DFT results

When ordered Mg0.75Zn0.25O in P4/mmm is calculated with DFT (PBE), the static εr is 13.7.